Calculated properties

According to DFT-r2SCAN, Nd2PdAu2 in C2/m has a formation energy per atom of -0.89 eV atom⁻¹.